[r²SCAN + spin-orbit coupling] InSiS3 (P-31m), holes: maximum power factor divided by relaxation time at 300 K = 15 ×10¹⁰ W/(m K² s), maximum power factor divided by relaxation time at 600 K = 31 ×10¹⁰ W/(m K² s), maximum power factor divided by relaxation time at 900 K = 42 ×10¹⁰ W/(m K² s)
[HSE06 + spin-orbit coupling] HfOS (P213), electrons: maximum power factor divided by relaxation time at 300 K = 15 ×10¹⁰ W/(m K² s), maximum power factor divided by relaxation time at 600 K = 38 ×10¹⁰ W/(m K² s), maximum power factor divided by relaxation time at 900 K = 58 ×10¹⁰ W/(m K² s)
[r²SCAN + spin-orbit coupling] orthorhombic CoNbSi (Pnma), electron transport (remark: The undoped crystal's own electrons and holes change the coefficient by 10 μV/K or more up to 10²¹ per cm³ at 300 K, up to 10²¹ at 600 K and up to 10²¹ at 900 K, and the second set's often at heavier doping and lower temperature too. Those values, of which some even have their sign reversed, hang on the overlap, and on giving electrons and holes the same relaxation time): maximum power factor divided by relaxation time at 300 K = 0.023 ×10¹⁰ W/(m K² s), maximum power factor divided by relaxation time at 600 K = 0.49 ×10¹⁰ W/(m K² s), maximum power factor divided by relaxation time at 900 K = 0.89 ×10¹⁰ W/(m K² s)
[HSE06 + spin-orbit coupling] triclinic CuC2NH2Br (P-1), electron transport: maximum power factor divided by relaxation time at 300 K = 9.8 ×10¹⁰ W/(m K² s), maximum power factor divided by relaxation time at 600 K = 14 ×10¹⁰ W/(m K² s), maximum power factor divided by relaxation time at 900 K = 14 ×10¹⁰ W/(m K² s)
[r²SCAN + spin-orbit coupling] M-LiO8Ta3, p-type transport: maximum power factor divided by relaxation time at 300 K = 8.4 ×10¹⁰ W/(m K² s), maximum power factor divided by relaxation time at 600 K = 15 ×10¹⁰ W/(m K² s), maximum power factor divided by relaxation time at 900 K = 17 ×10¹⁰ W/(m K² s)
[HSE06] cubic Cu4InTb (F-43m), electron transport: maximum power factor divided by relaxation time at 300 K = 3.5 ×10¹⁰ W/(m K² s), maximum power factor divided by relaxation time at 600 K = 17 ×10¹⁰ W/(m K² s), maximum power factor divided by relaxation time at 900 K = 40 ×10¹⁰ W/(m K² s)
[r²SCAN + spin-orbit coupling] orthorhombic Ba3S2Se (Immm), electron transport: maximum power factor divided by relaxation time at 300 K = 11 ×10¹⁰ W/(m K² s), maximum power factor divided by relaxation time at 600 K = 28 ×10¹⁰ W/(m K² s), maximum power factor divided by relaxation time at 900 K = 50 ×10¹⁰ W/(m K² s)
[HSE06 + spin-orbit coupling] SnSb2Te4 (R-3m), holes: maximum power factor divided by relaxation time at 300 K = 26 ×10¹⁰ W/(m K² s), maximum power factor divided by relaxation time at 600 K = 52 ×10¹⁰ W/(m K² s), maximum power factor divided by relaxation time at 900 K = 76 ×10¹⁰ W/(m K² s)
[HSE06 + spin-orbit coupling] Nb2Se9 (P-1), electrons: maximum power factor divided by relaxation time at 300 K = 12 ×10¹⁰ W/(m K² s), maximum power factor divided by relaxation time at 600 K = 24 ×10¹⁰ W/(m K² s), maximum power factor divided by relaxation time at 900 K = 29 ×10¹⁰ W/(m K² s)
[r²SCAN + spin-orbit coupling] orthorhombic ordered Hg0.25Zn0.75O (Pmn2_1), p-type transport (remark: The undoped crystal's own electrons and holes change the coefficient by 10 μV/K or more up to 10¹⁹ per cm³ at 300 K, up to 10²⁰ at 600 K and up to 10²⁰ at 900 K, and the second set's often at heavier doping and lower temperature too. Those values, of which some even have their sign reversed, hang on the gap, and on giving electrons and holes the same relaxation time. r2SCAN usually makes a gap too narrow. HSE06 gives these bands a gap of 1.22 eV): maximum power factor divided by relaxation time at 300 K = 10 ×10¹⁰ W/(m K² s), maximum power factor divided by relaxation time at 600 K = 29 ×10¹⁰ W/(m K² s), maximum power factor divided by relaxation time at 900 K = 43 ×10¹⁰ W/(m K² s)
[r²SCAN + spin-orbit coupling] monoclinic La2OS2 (P2_1/c), p-type transport: maximum power factor divided by relaxation time at 300 K = 8.2 ×10¹⁰ W/(m K² s), maximum power factor divided by relaxation time at 600 K = 14 ×10¹⁰ W/(m K² s), maximum power factor divided by relaxation time at 900 K = 18 ×10¹⁰ W/(m K² s)
[r²SCAN + spin-orbit coupling] monoclinic Cu2S3Si, electron transport: maximum PF/τ at 300 K with a Seebeck coefficient of at least 100 μV/K in magnitude = 12 ×10¹⁰ W/(m K² s)
[r²SCAN + spin-orbit coupling] trigonal lithium barium orthophosphate (P31c), electron transport: maximum power factor divided by relaxation time at 300 K = 3.1 ×10¹⁰ W/(m K² s), maximum power factor divided by relaxation time at 600 K = 8.5 ×10¹⁰ W/(m K² s), maximum power factor divided by relaxation time at 900 K = 15 ×10¹⁰ W/(m K² s)
[HSE06 + spin-orbit coupling] BaIn (Cmcm), electrons: maximum power factor divided by relaxation time at 300 K = 2.1 ×10¹⁰ W/(m K² s), maximum power factor divided by relaxation time at 600 K = 5.8 ×10¹⁰ W/(m K² s), maximum power factor divided by relaxation time at 900 K = 8.0 ×10¹⁰ W/(m K² s)
[r²SCAN + spin-orbit coupling] triclinic AgInS5Zn3 (P1), p-type transport: maximum PF/τ at 300 K with a Seebeck coefficient of at least 100 μV/K in magnitude = 6.9 ×10¹⁰ W/(m K² s)
[r²SCAN + spin-orbit coupling] triclinic C20H12FeN8Pt (P-1), electron transport (remark: The undoped crystal's own electrons and holes change the coefficient by 10 μV/K or more up to 10¹⁸ per cm³ at 900 K, and the second set's often at heavier doping and lower temperature too. Those values hang on the gap, and on giving electrons and holes the same relaxation time. r2SCAN usually makes a gap too narrow. HSE06 gives these bands a gap of 2.79 eV; The electrons are so heavy that they may hop rather than move in bands, which the calculation assumes): maximum power factor divided by relaxation time at 300 K = 2.1 ×10¹⁰ W/(m K² s), maximum power factor divided by relaxation time at 600 K = 1.3 ×10¹⁰ W/(m K² s), maximum power factor divided by relaxation time at 900 K = 1.0 ×10¹⁰ W/(m K² s)
[HSE06 + spin-orbit coupling] monoclinic ordered Hg0.5Zn0.5Se (Cm), p-type transport: maximum PF/τ at 300 K with a Seebeck coefficient of at least 100 μV/K in magnitude = 5.0 ×10¹⁰ W/(m K² s), maximum PF/τ at 600 K with a Seebeck coefficient of at least 100 μV/K in magnitude = 22 ×10¹⁰ W/(m K² s)
[r²SCAN + spin-orbit coupling] tetragonal B2Ir2Zn (I4/mmm), electron transport (remark: The undoped crystal's own electrons and holes change the coefficient by 10 μV/K or more up to 10²¹ per cm³ at 300 K, up to 10²¹ at 600 K and up to 10²¹ at 900 K, and the second set's often at heavier doping and lower temperature too. Those values, of which some even have their sign reversed, hang on the overlap, and on giving electrons and holes the same relaxation time. r2SCAN can close a real gap. HSE06 gives these bands no gap): maximum power factor divided by relaxation time at 300 K = 1.7 ×10¹⁰ W/(m K² s), maximum power factor divided by relaxation time at 600 K = 3.7 ×10¹⁰ W/(m K² s), maximum power factor divided by relaxation time at 900 K = 2.6 ×10¹⁰ W/(m K² s)
[HSE06 + spin-orbit coupling] orthorhombic scandium orthovanadate (Cmcm), electron transport: maximum power factor divided by relaxation time at 300 K = 5.8 ×10¹⁰ W/(m K² s), maximum power factor divided by relaxation time at 600 K = 18 ×10¹⁰ W/(m K² s), maximum power factor divided by relaxation time at 900 K = 28 ×10¹⁰ W/(m K² s)
[HSE06 + spin-orbit coupling] Ca2Bi2O2S3 (C2/m), holes: maximum PF/τ at 600 K with a Seebeck coefficient of at least 100 μV/K in magnitude = 14 ×10¹⁰ W/(m K² s)
[r²SCAN + spin-orbit coupling] monoclinic Br3NbSe (P2/c), p-type transport (remark: The undoped crystal's own electrons and holes change the coefficient by 10 μV/K or more up to 10¹⁹ per cm³ at 900 K, and the second set's often at heavier doping and lower temperature too. Those values hang on the gap, and on giving electrons and holes the same relaxation time. r2SCAN usually makes a gap too narrow. HSE06 gives these bands a gap of 1.68 eV): maximum power factor divided by relaxation time at 300 K = 4.8 ×10¹⁰ W/(m K² s), maximum power factor divided by relaxation time at 600 K = 6.9 ×10¹⁰ W/(m K² s), maximum power factor divided by relaxation time at 900 K = 6.3 ×10¹⁰ W/(m K² s)
[r²SCAN + spin-orbit coupling] hexagonal CaIn2P2 (P6_3/mmc), electron transport (remark: The undoped crystal's own electrons and holes change the coefficient by 10 μV/K or more up to 10¹⁸ per cm³ at 900 K, and the second set's often at heavier doping and lower temperature too. Those values hang on the gap, and on giving electrons and holes the same relaxation time. r2SCAN usually makes a gap too narrow. HSE06 gives these bands a gap of 1.12 eV): maximum PF/τ at 300 K with a Seebeck coefficient of at least 100 μV/K in magnitude = 6.4 ×10¹⁰ W/(m K² s), maximum PF/τ at 600 K with a Seebeck coefficient of at least 100 μV/K in magnitude = 49 ×10¹⁰ W/(m K² s)
[r²SCAN + spin-orbit coupling] Ag3NbS4 (P-43m), holes: maximum PF/τ at 300 K with a Seebeck coefficient of at least 100 μV/K in magnitude = 16 ×10¹⁰ W/(m K² s)
[r²SCAN + spin-orbit coupling] cubic Pb3SnTe4 (Pm-3m), electron transport (remark: The undoped crystal's own electrons and holes change the coefficient by 10 μV/K or more up to 10¹⁹ per cm³ at 300 K, up to 10¹⁹ at 600 K and up to 10²⁰ at 900 K, and the second set's often at heavier doping and lower temperature too. Those values hang on the overlap, and on giving electrons and holes the same relaxation time. r2SCAN can close a real gap. HSE06 gives these bands no gap): maximum PF/τ at 600 K with a Seebeck coefficient of at least 100 μV/K in magnitude = 16 ×10¹⁰ W/(m K² s), maximum PF/τ at 900 K with a Seebeck coefficient of at least 100 μV/K in magnitude = 47 ×10¹⁰ W/(m K² s)
[HSE06 + spin-orbit coupling] LiAg3O2 (Ibam), holes: maximum power factor divided by relaxation time at 300 K = 7.9 ×10¹⁰ W/(m K² s), maximum power factor divided by relaxation time at 600 K = 20 ×10¹⁰ W/(m K² s), maximum power factor divided by relaxation time at 900 K = 32 ×10¹⁰ W/(m K² s)
[HSE06 + spin-orbit coupling] cubic Mg6S8Zr (Fm-3m), p-type transport: maximum power factor divided by relaxation time at 300 K = 16 ×10¹⁰ W/(m K² s), maximum power factor divided by relaxation time at 600 K = 45 ×10¹⁰ W/(m K² s), maximum power factor divided by relaxation time at 900 K = 65 ×10¹⁰ W/(m K² s)
[HSE06 + spin-orbit coupling] trigonal ordered Ba1.5Sr0.5GeO4 (P-3m1), electron transport: maximum power factor divided by relaxation time at 300 K = 2.6 ×10¹⁰ W/(m K² s), maximum power factor divided by relaxation time at 600 K = 7.1 ×10¹⁰ W/(m K² s), maximum power factor divided by relaxation time at 900 K = 13 ×10¹⁰ W/(m K² s)
[r²SCAN + spin-orbit coupling] cubic hafnium vanadate (Pa-3), electron transport: maximum power factor divided by relaxation time at 300 K = 12 ×10¹⁰ W/(m K² s), maximum power factor divided by relaxation time at 600 K = 27 ×10¹⁰ W/(m K² s), maximum power factor divided by relaxation time at 900 K = 37 ×10¹⁰ W/(m K² s)
[HSE06] Ag4Bi2O5 (Pnna), electrons: maximum power factor divided by relaxation time at 300 K = 9.1 ×10¹⁰ W/(m K² s), maximum power factor divided by relaxation time at 600 K = 17 ×10¹⁰ W/(m K² s), maximum power factor divided by relaxation time at 900 K = 21 ×10¹⁰ W/(m K² s)
[HSE06 + spin-orbit coupling] cubic Ba2GeO6Zr (Fm-3m), electron transport: maximum PF/τ at 300 K with a Seebeck coefficient of at least 100 μV/K in magnitude = 18 ×10¹⁰ W/(m K² s)
[HSE06 + spin-orbit coupling] Ru2ZrSi (Fm-3m), holes: maximum power factor divided by relaxation time at 300 K = 4.2 ×10¹⁰ W/(m K² s), maximum power factor divided by relaxation time at 600 K = 13 ×10¹⁰ W/(m K² s), maximum power factor divided by relaxation time at 900 K = 26 ×10¹⁰ W/(m K² s)
[HSE06 + spin-orbit coupling] monoclinic BiBrCdS2 (C2/m), electron transport: maximum power factor divided by relaxation time at 300 K = 8.0 ×10¹⁰ W/(m K² s), maximum power factor divided by relaxation time at 600 K = 16 ×10¹⁰ W/(m K² s), maximum power factor divided by relaxation time at 900 K = 20 ×10¹⁰ W/(m K² s)